DFT results

## Si(100)-(2×1) with the dangling bond of every dimer atom saturated by one H, C atom (in C11H21O2; bonded to H and 2 C) of reacted 2,2,6,6-tetramethyl-3,5-heptanedione (enol) (turned into C11H21O2 (with H from the slab, on Si)), surface coverage 0.42 nm⁻²
r2SCAN on r2SCAN+rVV10 geometries results
remark: other products may be lower
net Bader charge of the carbon atom in the ground state: 0.19 e
Bader charge of C with the core hole (hole charge included): -1.25 e
adsorbate's uptake of Bader electrons in response to core ionisation (overstates the charge transfer): 0.11

## 4H-SiC, B incorporated on the Si sublattice complexed with a native C interstitial (B(Si)–C(i)), 4H polytype, +1 charge state, Si site with 4 C neighbors at 1.88–1.89 Å
DFT (r2SCAN) results
q_Bader(C) for one atom 0.7 Å from the defect center: -0.71 e
q_Bader(C) for one atom 1.8 Å from the defect center: -1.78 e
mean net Bader charge of 2 carbon atoms located 1.9 Å from the center of the defect (algebraically lower of 2 site types there): -2.58 e
Bader charge of one C atom 1.9 Å from the defect center (higher value of the 2 types at that distance): -1.75 e
mean net Bader charge of 2 silicon atoms located 3.0 Å from the center of the defect (algebraically lower of 2 site types there): 2.65 e
Bader charge of one Si atom 3.0 Å from the defect center (higher value of the 2 types at that distance): 2.71 e

## clean monoclinic HfO2(-111) slab, C atom (in C9H24HfN3; bonded to 3 H and C; C-C 1.52 Å) of the adsorbed product of the step Hf(NEtMe)4 → Hf(NEtMe)3* + NEtMe*, surface coverage 0.76 nm⁻²
r2SCAN on r2SCAN+rVV10 geometries results
remark: the product may have lower forms
net Bader charge of the carbon atom in the ground state: -0.07 e
Bader charge of C with the core hole (hole charge included): -1.12 e
adsorbate's uptake of Bader electrons in response to core ionisation (overstates the charge transfer): 0.14

## bare Ru(0001) slab, C atom (in C2H6N; bonded to 3 H and N; one of 2 alike) of reacted Ta(NMe2)5 (split into C8H24N4Ta (on Ru) and C2H6N (on Ru)), surface coverage 0.99 nm⁻²
r2SCAN on r2SCAN+rVV10 geometries results
remark: other products may be lower
net Bader charge of the carbon atom in the ground state: 0.31 e
Bader charge of C with the core hole (hole charge included): -0.77 e
adsorbate's uptake of Bader electrons in response to core ionisation (overstates the charge transfer): 0.65
full span of initial-state C 1s XPS shifts within the set of like atoms (highest − lowest): 0.06 eV

## pristine α-Al2O3(0001), C atom (in C2H3O2; bonded to 3 H and C) of reacted acetic acid (split into C2H3O2 (on Al) and H (on O)), surface coverage 0.73 nm⁻²
r2SCAN on r2SCAN+rVV10 geometries results
remark: other products may be lower
net Bader charge of the carbon atom in the ground state: -0.05 e
Bader charge of C with the core hole (hole charge included): -1.08 e
adsorbate's uptake of Bader electrons in response to core ionisation (overstates the charge transfer): 0.08

## silanol-terminated SiO2 (α-cristobalite, (101) face) with 4.9 single ≡Si–OH sites per nm², C atom (bonded to 3 H and C; 1.4 Å above the adsorbate-free surface's top heavy atom; one of 2 alike) of intact adsorbed InEt3, surface coverage 0.61 nm⁻²
r2SCAN on r2SCAN+rVV10 geometries results
net Bader charge of the carbon atom in the ground state: 0.01 e
Bader charge of C with the core hole (hole charge included): -1.12 e
adsorbate's uptake of Bader electrons in response to core ionisation (overstates the charge transfer): 0.04
full span of initial-state C 1s XPS shifts within the set of like atoms (highest − lowest): 0.20 eV

## gaseous triisopropylgallium (Ga(iPr)3), C atom (bonded to H, 2 C and Ga; one of 3 alike), single molecule in vacuum
r2SCAN on r2SCAN+rVV10 geometries results
net Bader charge of the carbon atom in the ground state: -0.23 e
Bader charge of C with the core hole (hole charge included): -1.12 e

## bare Co(0001), C atom (in C3H7ClSi; bonded to 3 H and C) of reacted Si(nPr)Cl3 (split into C3H7ClSi (on Co) and 2 × Cl (on Co)), coverage 1.19 per nm²
r2SCAN on r2SCAN+rVV10 geometries results
remark: other products may be lower
net Bader charge of the carbon atom in the ground state: -0.02 e

## bare, unpassivated (110) RuAl, C atom (in CO; bonded to O, and to Ru of the surface; one of 2 alike) of reacted dicobalt hexacarbonyl tert-butylacetylene (split into C10H9Co2O4 (on Al and Ru), 2 × CO (on Ru) and H (on Ru)), surface coverage 1.00 nm⁻²
r2SCAN on r2SCAN+rVV10 geometries results
remark: other products may be lower
net Bader charge of the carbon atom in the ground state: 0.83 e
Bader charge of C with the core hole (hole charge included): 0.16 e
adsorbate's uptake of Bader electrons in response to core ionisation (overstates the charge transfer): 1.10

## Mo(110), with half a layer of O in threefold hollows (2×1), C atom (bonded to H, 2 C and Hf; one of 5 alike) of intact adsorbed HfCp(NMe2)3, coverage 0.89 per nm²
r2SCAN on r2SCAN+rVV10 geometries results
remark: at best metastable, as a reacted form is lower
net Bader charge of the carbon atom in the ground state: -0.19 e
full span of initial-state C 1s XPS shifts within the set of like atoms (highest − lowest): 0.14 eV

## bare, unpassivated (110) NiAl, C atom (bonded to 3 H and N; one of 4 alike) of intact adsorbed SiH2(NMe2)2, surface coverage 1.08 nm⁻²
r2SCAN on r2SCAN+rVV10 geometries results
remark: the hole is probably overscreened in this small cell
Bader charge of C with the core hole (hole charge included): -0.77 e
adsorbate's uptake of Bader electrons in response to core ionisation (overstates the charge transfer): 0.56

## amorphous InGaZnO4 with 6.9 OH per nm², C atom (bonded to O, and to O and Ga of the surface) of intact adsorbed CO, coverage 0.86 per nm²
r2SCAN on r2SCAN+rVV10 geometries results
remark: one small patch, and a learned potential made the glass; the surface is metastable, as it has a lower form; at best metastable, as a reacted form is lower; a bond of the surface opens; less sure, as electrons probably drifted into a level that the hole pulls down
Bader charge of C with the core hole (hole charge included): 0.48 e
adsorbate's uptake of Bader electrons in response to core ionisation (overstates the charge transfer): 1.06

## bare W(110) slab, C atom (in C4H10AlO; bonded to 3 H and Al) of reacted AlMe2(OiPr) (split into C4H10AlO (on W) and CH3 (on W)), surface coverage 0.88 nm⁻²
r2SCAN on r2SCAN+rVV10 geometries results
remark: other products may be lower; a charge-transfer final state, so the main line may lie higher
Bader charge of C with the core hole (hole charge included): -1.36 e
adsorbate's uptake of Bader electrons in response to core ionisation (overstates the charge transfer): 0.77

## hydroxylated monoclinic ZrO2(-111) surface (4.5 bridging OH/nm²), C atom (in C2H5S; bonded to 3 H and C) of the adsorbed product of the step OH* + EtSH → SEt* + H2O, surface coverage 0.75 nm⁻²
r2SCAN on r2SCAN+rVV10 geometries results
remark: the product may have lower forms
net Bader charge of the carbon atom in the ground state: 0.02 e
Bader charge of C with the core hole (hole charge included): -1.09 e
adsorbate's uptake of Bader electrons in response to core ionisation (overstates the charge transfer): 0.17

## uncovered (111) face of CoSi2 with a terminal silicon–cobalt–silicon trilayer, C atom (bonded to O, and to Co of the surface) of intact adsorbed CO, surface coverage 0.91 nm⁻²
r2SCAN on r2SCAN+rVV10 geometries results
net Bader charge of the carbon atom in the ground state: 0.85 e
Bader charge of C with the core hole (hole charge included): 0.18 e
adsorbate's uptake of Bader electrons in response to core ionisation (overstates the charge transfer): 1.08

## bare (100)-oriented germanium surface with asymmetric dimers in a primitive (2×2) pattern, C atom (bonded to H and 2 C; one of 3 alike) of intact adsorbed pyridine, surface coverage 0.78 nm⁻²
r2SCAN on r2SCAN+rVV10 geometries results
net Bader charge of the carbon atom in the ground state: 0.11 e
full span of initial-state C 1s XPS shifts within the set of like atoms (highest − lowest): 0.27 eV

## AlN, C incorporated on the N sublattice complexed with a N vacancy (CN–VN), charge 0, atom: C with 4 Al at 1.86 to 1.94 Å, part of the defect
DFT (r2SCAN) results
net Bader charge on C in the ground state: -2.94 e

## gaseous (tert-butyl)tris(dimethylamido)tin (Sn(tBu)(NMe2)3), C atom (bonded to 3 C and Sn), single molecule in vacuum
r2SCAN on r2SCAN+rVV10 geometries results
net Bader charge of the carbon atom in the ground state: -0.25 e
Bader charge of C with the core hole (hole charge included): -1.09 e

## bare NiSi(010), in the setting Pnma, whose b is the shortest axis, C atom (bonded to 3 H and N; one of 2 alike) of intact adsorbed HNMe2, coverage 0.89 per nm²
r2SCAN on r2SCAN+rVV10 geometries results
remark: the thin slab distorts; the surface is metastable, as it has a lower form
net Bader charge of the carbon atom in the ground state: 0.21 e
Bader charge of C with the core hole (hole charge included): -0.82 e
adsorbate's uptake of Bader electrons in response to core ionisation (overstates the charge transfer): 0.35
full span of initial-state C 1s XPS shifts within the set of like atoms (highest − lowest): 0.09 eV

## Si0.5Ge0.5(100)-(2×1):H with one H per dimer atom, C atom (in C5H3F6O2; bonded to 3 F and C; one of 2 alike) of reacted hexafluoroacetylacetone (enol) (turned into C5H3F6O2 (with H from the slab, on Si)), surface coverage 0.82 nm⁻²
r2SCAN on r2SCAN+rVV10 geometries results
remark: one random arrangement of the alloy; other products may be lower
net Bader charge of the carbon atom in the ground state: 1.86 e
Bader charge of C with the core hole (hole charge included): 0.84 e
adsorbate's uptake of Bader electrons in response to core ionisation (overstates the charge transfer): 0.08
full span of initial-state C 1s XPS shifts within the set of like atoms (highest − lowest): 0.16 eV

## bare TiN(100), C atom (in C5H2F5O2; bonded to 3 F and C) of reacted hexafluoroacetylacetone (enol) (split into C5H2F5O2 (on Ti) and F (on Ti)), coverage 0.86 per nm²
r2SCAN on r2SCAN+rVV10 geometries results
remark: other products may be lower
net Bader charge of the carbon atom in the ground state: 1.75 e
Bader charge of C with the core hole (hole charge included): 0.71 e
adsorbate's uptake of Bader electrons in response to core ionisation (overstates the charge transfer): 0.82

## amorphous Si3N4 (NH2: 4.3 nm⁻², NH: 4.3 nm⁻²), C atom (in CO; bonded to O, and to N and Si of the surface) of reacted CO (inserted into a surface Si-N bond), surface coverage 0.86 nm⁻²
r2SCAN on r2SCAN+rVV10 geometries results
remark: one small patch, and a learned potential made the glass; the surface is metastable, as it has a lower form; other products may be lower; less sure, as electrons probably drifted into a level that the hole pulls down
Bader charge of C with the core hole (hole charge included): 0.00 e
adsorbate's uptake of Bader electrons in response to core ionisation (overstates the charge transfer): 1.06

## bare hexagonal La2O3(0001), C atom (in C2H3O2; bonded to 3 H and C) of reacted acetic acid (split into C2H3O2 (on La) and H (on O)), coverage 0.83 per nm²
r2SCAN on r2SCAN+rVV10 geometries results
remark: other products may be lower
net Bader charge of the carbon atom in the ground state: -0.02 e

## bare Ir(111) slab, C atom (in C4H10NSi; bonded to 3 H and C; one of 2 alike) of reacted SiH3(NEt2) (split into C4H10NSi (on Ir) and 3 × H (on Ir)), surface coverage 0.98 nm⁻²
r2SCAN on r2SCAN+rVV10 geometries results
remark: other products may be lower
net Bader charge of the carbon atom in the ground state: 0.03 e
full span of initial-state C 1s XPS shifts within the set of like atoms (highest − lowest): 0.13 eV

## tetragonal Ti2N in P42/mnm, no. 136, C bound to the N vacancy, C adjacent to 6 Ti
DFT (r2SCAN) results
partial charge on carbon from Bader analysis: -2.34 e
C Bader volume: 14.3 Å3

## gaseous N,N'-dimethylacetamidine (HMe-amd), C atom (bonded to 3 H and N; the higher in binding energy of 2 such), single molecule in vacuum
r2SCAN on r2SCAN+rVV10 geometries results
net Bader charge of the carbon atom in the ground state: 0.42 e
Bader charge of C with the core hole (hole charge included): -0.76 e

## gaseous tris(dimethylamido)antimony (Sb(NMe2)3), C atom (bonded to 3 H and N; one of 6 alike), single molecule in vacuum
r2SCAN on r2SCAN+rVV10 geometries results
net Bader charge of the carbon atom in the ground state: 0.32 e
Bader charge of C with the core hole (hole charge included): -0.77 e
full span of initial-state C 1s XPS shifts within the set of like atoms (highest − lowest): 0.17 eV

## bare Rh(111) slab, C atom (in C4H13NSi2; bonded to 3 H and Si; one of 4 alike) of reacted SiMe3(NHSiMe3) (split into C4H13NSi2 (on Rh) and 2 × CH3 (on Rh)), surface coverage 1.01 nm⁻²
r2SCAN on r2SCAN+rVV10 geometries results
remark: other products may be lower; the hole is probably overscreened in this small cell
Bader charge of C with the core hole (hole charge included): -1.44 e
adsorbate's uptake of Bader electrons in response to core ionisation (overstates the charge transfer): 0.54